First-principles data

Q: What does r²SCAN give for TiNb3Be2B6 (space group P6/mmm)?
A: The density ρ is 6.00 g/cm³, the decomposition energy (negative if stable) is 7 meV atom⁻¹, the cohesion energy is 6.56 eV per atom and the N(EF) is 0.19 per eV per atom.

Q: What does r²SCAN give for TaNb₂C₃ (space group P6₃/mmc, hexagonal)?
A: The incompressibility is 320 GPa.

Q: What does r²SCAN give for a (10-1) slab of LiGaSiSe₄ (space group Pc, monoclinic) (remark: may be polar)?
A: The surface energy σ is 0.46 J/m^2.

Task: estimate the r2SCAN+rVV10 result for BiCu₄O₄ (space group C2/m, monoclinic).
Answer: density ρ 7.28 g/cm³, decomposition energy (negative if stable) 102 meV atom⁻¹ and cohesion energy 4.11 eV per atom

Task: estimate the r²SCAN result for CsMnIrH6 (space group P6322).
Answer: net magnetic moment μ 0.00 μB per atom

Q: What does r2SCAN+U give for CoFeSc₂GaO₇ (space group Pmma, orthorhombic)?
A: The shear modulus of elasticity is 70 GPa and the tensile modulus is 186 GPa.

Q: What does r²SCAN give for Ta₃V (space group Pm, monoclinic)?
A: The density ρ is 14.37 g/cm³ and the N(EF) is 0.67 per eV per atom.

Q: What does HSE give for CaV2O6 (space group Cmce)?
A: The calculated energy band gap is 4.54 eV.